{"compound": "a-HfO2", "system": "one H2 molecule, lowest-energy site in one cell, centered 2.14 Å from the nearest atom of the pristine glass, shortest contact H–O 2.08 Å", "method": "r²SCAN+rVV10", "remark": "not checked against measurements; a learned potential made the glass; bonds of the glass change; for the intact gas, which may also react with the glass", "solution energy (from the free gas, negative if bound) [eV]": 0.21, "zero-point correction to the solution energy [eV]": 0.16}
{"compound": "4H-SiC (P63mc) with Al on 0.781% of the Si sites (3.8×10²⁰ cm⁻³)", "system": "periodic array of neutral dopants, site beside 4 C (hexagonal), at the undoped r2SCAN lattice, site symmetry 3m, no spin-orbit coupling", "method": "r2SCAN", "remark": "not checked against measurements; another form is close in energy, and other methods may prefer it", "shift of the valence band edge on doping (aligned at the host's cores) [eV]": 0.058, "spectral weight kept by the valence band edge [%]": 83, "share of the valence band edge on Al [%]": 1.4, "shift of the conduction band edge on doping (aligned at the host's cores) [eV]": 0.017, "spectral weight kept by the conduction band edge [%]": 99, "share of the conduction band edge on Al [%]": 0.2}
{"compound": "hydroxylated (101) surface of α-cristobalite SiO2, 4.9 OH nm⁻², all single silanols", "system": "reaction O-SiH(NMe2)2* → O-SiH2(NMe2)* + MeN=CH2 (β-hydride elimination; following O-H* + SiH(NMe2)3 → O-SiH(NMe2)2* + HNMe2; the grafted Si is bonded to one O of the surface), 1.63 nm² surface cell", "method": "r²SCAN+rVV10", "remark": "not checked against measurements", "reaction energy (to the separated products) [eV]": 2.32, "reaction energy (to the separated products, at the best site found) [eV]": 2.10, "reaction energy (to the adsorbed products, before desorption) [eV]": 1.67, "desorption energy of the gaseous product [eV]": 0.65}
{"compound": "pristine (100) surface of TiN", "system": "reaction Ru(EtCp)2 → C14H17Ru* + H* (by C-H scission, on the surface's metal atoms; Ru(EtCp)2 = bis(ethylcyclopentadienyl)ruthenium), 1.16 nm² supercell", "method": "r²SCAN+rVV10", "remark": "not checked against measurements", "reaction energy (from the separated reactants to the adsorbed products, with the surface annealed) [eV]": -0.68}
{"compound": "the aqueous equilibrium [MoO2(OH)2(H2O)] + C2H2O4 ⇌ [MoO2(C2O4)(H2O)2] + H2O", "system": "ligand, in any protonation state: oxalate", "method": "r²SCAN-D4/SMD//B3LYP-D4 with no outer waters", "remark": "not checked against measurements, and ωB97M-V/SMD's mean absolute error on binding constants is 8.1 log units", "log10 of the equilibrium constant at 25 °C": 1.1}
{"compound": "amorphous InGaZnO4 with a low mass density of 5.24 g cm⁻³", "system": "O atom (bonded to 2 Ga and 1 Zn; 2.93 Å from the defect) at interstitial H (charge -1; as H on metal; nearest metals Ga at 1.6 Å, Zn at 3.1 Å, Zn at 3.2 Å, Ga at 3.2 Å and Zn at 3.3 Å)", "method": "r2SCAN", "remark": "such values missed their lab check; a learned potential made the glass; usually not the lowest form at this charge", "quadrupole coupling C_Q of ¹⁷O [MHz]": 4.06, "field-gradient asymmetry η": 0.29}
{"compound": "aqueous reaction in which F⁻ breaks the Ge-Ge bond of the Ge model cluster GeH2(OH)-GeH3", "system": "with 3 extra explicit water molecules and 1 M etchant, via an associative route", "method": "LC-ωPBE-D3(BJ)/SMD//B3LYP-D4", "remark": "this method missed its lab check", "Gibbs energy of the product complex relative to the separated reactants (25 °C) [kJ/mol]": 47.1}
{"compound": "intralayer S interstitial in free-standing monolayer 1T-ZrS2", "method": "HSE06", "remark": "a further charge may be stable", "only stable charge [e]": 0.00}
{"compound": "one titanium atom adsorbed on the bare (0001) face of β-phase Si3N4", "system": "including reactive configurations with the surface", "method": "rev-vdW-DF2", "remark": "the same calculation in r2SCAN+rVV10 missed its lab check; it reacts with the surface, and a lower structure may well be missing; the surface is metastable, as it has a lower form", "binding energy against the free atom (positive if bound) [eV]": 6.75}
{"compound": "gas-phase reaction SiBr2Cl2 → SiBrCl2 + Br", "method": "rev-vdW-DF2//PBE0-D3(BJ)", "reaction enthalpy at 298 K [kJ/mol]": 356.0}
{"compound": "amorphous HfO2 between TiN(001) electrodes with 5.2 more O per nm²", "system": "Ti atom (bonded to 2 O at 1.85 to 2.20 Å and 4 N at 2.07 to 2.15 Å; bonded to the added O; in the electrode's outer plane) at O on N's site (in the electrode's outer plane) in a stack", "method": "LAK ΔSCF on r²SCAN geometries", "remark": "atoms' shifts narrowly missed their lab check; one small model of the interface; the stack has a lower, rebuilt form", "core-level Ti 2p3/2 binding energy (from the Fermi level, calibrated to one measured line) [eV]": 455.63, "core-level Ti 2p binding-energy shift (relative to the mean line inside the electrode without the defect) [eV]": 0.70}
{"compound": "zinc-blende gallium arsenide", "space_group": "F-43m, no. 216", "system": "C-for-Ga substitution, neutral charge state with 1 unpaired electron", "method": "HSE06", "remark": "from a small supercell, whose images affect the defect strongly", "distance from C to As (the nearest As) [Å]": 2.14, "stretching force constant between C and As (the nearest As) [eV/Å²]": 4.2, "distance from C to As (the 2nd to 4th nearest As) [Å]": 2.14, "stretching force constant between C and As (the 2nd to 4th nearest As) [eV/Å²]": 2.8}
{"compound": "gaseous GaMe(nBu)⁻", "system": "singlet, anion of: butyl(methyl)gallium", "method": "ωB97X-D3(BJ)", "zero-point energy [eV]": 4.203}
{"compound": "*SiH3 → *SiH2 + *H on NiSi2(111) (Si-terminated)", "method": "harmonic transition-state theory on RPBE//rev-vdW-DF2", "log10 of the forward rate constant in s⁻¹ (200 °C)": 3.7, "log10 of the forward rate constant in s⁻¹ (300 °C)": 5.1, "log10 of the forward rate constant in s⁻¹ (400 °C)": 6.2, "log10 of the backward rate constant in s⁻¹ (300 °C, per site at unit coverages)": 6.8}
{"compound": "Cl2-induced oxidation in water of the In–As linkage in an In(OH)2(H2O)–AsH2 cluster representing InAs", "system": "3 additional explicit water molecules, 1 M etchant, stepwise oxidation", "method": "r²SCAN-D4/SMD//B3LYP-D4", "remark": "this method missed its lab check; includes the metal's uptake of water; the metal may hold too few waters", "Gibbs energy of the reactant complex relative to the separated reactants (25 °C) [kJ/mol]": 0.2, "Gibbs energy of the first transition state relative to the separated reactants (In-Cl forms, As-Cl forms and Cl-Cl breaks, 25 °C) [kJ/mol]": -0.3, "Gibbs energy of the intermediate relative to the separated reactants (with the bond whole and a new group other than water on the metal after the oxidant has split, 25 °C) [kJ/mol]": -246.3, "Gibbs energy of the second transition state relative to the separated reactants (In-As breaks and 3 H transfers, 25 °C) [kJ/mol]": -239.3, "Gibbs energy of the product complex relative to the separated reactants (25 °C) [kJ/mol]": -307.3}
{"compound": "disordered RuO2 layer on Ru(0001), with 3.8 OH per nm² (a model of ruthenium's native oxide)", "system": "reaction O-H* + MoOCl4 → O-MoOCl3* + HCl, 1.57 nm² cell", "method": "rev-vdW-DF2//r²SCAN+rVV10", "remark": "r2SCAN+rVV10 missed its lab check on barriers; its electronic state is in doubt; one patch of a glass that a learned potential made; other bonds change too", "transition-state energy (relative to the separated reactants) [eV]": -1.15}